Computed values

C5H11NO2 (P21/c) (at 4 GPa) was studied in r²SCAN+D3(BJ) (remark: without LO-TO splitting), where its highest phonon wavenumber at q = 0 (without LO–TO splitting) equals 3557 cm^-1. C6H4S4 (P21/c) was studied in DD-RSH-CAM, where its calculated E_g equals 3.15 eV. F6GeSr (Fm-3m) was studied in HSE06, where its Poisson's ratio (Hill) equals 0.326. AuCl6CuK2 (I4/mmm) (+0.5% biaxial strain in the (001) plane) was studied in r2SCAN, where its E(ε) − E(0) equals 0.092 meV/atom and its mean in-plane stress (negative in compression) equals 0.260 GPa. Within r2SCAN, C3Ge2S3SiZn3 (P31m) (P31m order with 33% unlike pairs) is found to have a mass per unit volume of 4.714 g/cc, a mean nearest-neighbour distance of 2.070 angstrom, an a of 5.842 angstrom and a c-axis length of 11.96 angstrom. Within SCAN, Fe3Pd (Cmmm) (remark: doubtful: it includes the strain energy of another functional's geometry) is found to have a formation energy of -0.03 eV atom⁻¹. F6KMnV (P312) (-3% biaxial strain in the (0001) plane) was studied in PBEsol, where its volume equals 15.6 Å3/atom. Pt5Ag4 (I4/mmm) was studied in OFR2 (remark: doubtful: it includes the strain energy of another functional's geometry), where its formation energy equals 0.01 eV atom⁻¹. Within PBEsol, Al4Mn2Sc (I4/mmm) (on the lattice of ScMn2Ga4) is found to have a magnetic moment per atom of 0.44 Bohr magnetons per atom. Ba2Sr2SnS5 (P1) (P1 order with 56% unlike pairs) was studied in PBEsol, where its formation energy equals -1.81 eV atom⁻¹. Within SevenNet-0+D3(BJ) (machine-learned potential), ZnCdNbN3 (Cm) is found to have a volume of 14.1 Å3/atom. Ag3VO4 (I-42m) was studied in HSE06, where its formation energy equals -1.15 eV atom⁻¹.